DFT-r2SCAN gives YbRe3O12 (space group P63/m) an incompressibility of 28 GPa.